{"compound": "monoclinic MnFe2Co2", "space_group": "C2/m, no. 12", "system": "(001) surface, 4.5-Å-thick slab", "method": "MEAM (force field)", "γ_surf [J/m²]": 2.2}
{"compound": "monoclinic CoNiGeSi", "space_group": "P21, no. 4", "system": "(100) surface, 4.6-Å-thick slab", "method": "GGA-PBE", "γ_surf [J/m²]": 0.9}
{"compound": "orthorhombic ScTaRu2Si2", "space_group": "Pmn21, no. 31", "system": "(100) surface, 4.0-Å-thick slab", "method": "PET-OMat-S (machine-learned potential)", "γ_surf [J/m²]": 2.1}
{"compound": "YPaO4", "space_group": "I41/amd", "system": "(110) surface, 3.8 Å film", "method": "r²SCAN", "γ_surf [J/m²]": 1.2}
{"compound": "K2PtF6", "space_group": "P-3m1", "system": "(10-10) surface, 10.2 Å film", "method": "r²SCAN", "remark": "doubtful: it includes the strain energy of another functional's geometry", "γ_surf [J/m²]": 0.2}
{"compound": "orthorhombic ordered Ga0.6Al0.4Sb", "space_group": "Imm2, no. 44", "system": "(100) surface, 6.5-Å-thick slab", "method": "PET-OMAD-S (machine-learned potential)", "γ_surf [J/m²]": 0.6}
{"compound": "α-quartz silica", "space_group": "P3221, no. 154", "system": "(0001) surface, 7.3-Å-thick slab", "method": "GGA-PBE", "remark": "doubtful: it includes the strain energy of another functional's geometry", "γ_surf [J/m²]": 2.2, "observed": "SiO2 (quartz, P3121): mean surface energy 0.78 J/m² (powder)"}
{"compound": "rhombohedral ordered PbSe0.5Te0.5", "space_group": "R-3m, no. 166", "system": "(11-20) surface, 8.9-Å-thick slab", "method": "GGA-PBEsol", "γ_surf [J/m²]": 0.3}
{"compound": "Y2ScInN4", "space_group": "Cm", "system": "(010) surface, 8.4 Å film", "method": "GGA-PBE", "γ_surf [J/m²]": 2.0}
{"compound": "HfTa2Si6", "space_group": "C222", "system": "(001) surface, 6.6 Å film", "method": "GGA-PBE", "remark": "doubtful: it includes the strain energy of another functional's geometry", "γ_surf [J/m²]": 2.3}
{"compound": "Ni (nickel)", "system": "(111) surface, 6.1-Å-thick slab", "method": "WC", "γ_surf [J/m²]": 2.3, "observed": "Ni (Fm-3m): mean surface energy 2.385 J/m² (high temperature, printed temperature unit doubtful)"}
{"compound": "tetragonal IrPtAl2", "space_group": "P4/mmm, no. 123", "system": "(110) surface, 6.1-Å-thick slab", "method": "PET-OMAD-S (machine-learned potential)", "γ_surf [J/m²]": 1.9}
{"compound": "tetragonal SrN2 (strontium diazenide)", "space_group": "I4/mmm, no. 139", "system": "(001) surface, 12.6-Å-thick slab", "method": "PET-OMAD-S (machine-learned potential)", "γ_surf [J/m²]": 0.6}
{"compound": "ferroelectric sodium nitrite", "system": "(010) surface, 13.5-Å-thick slab", "method": "MS2", "remark": "doubtful: it includes the strain energy of another functional's geometry", "γ_surf [J/m²]": 0.4}
{"compound": "cubic CaCl2 (calcium chloride)", "space_group": "Fm-3m, no. 225", "system": "(110) surface, 9.4-Å-thick slab", "method": "GGA-PBEsol", "γ_surf [J/m²]": 0.3}
{"compound": "monoclinic LiSbSe2", "space_group": "Cm, no. 8", "system": "(010) surface, 11.2-Å-thick slab", "method": "LDA", "γ_surf [J/m²]": 0.3}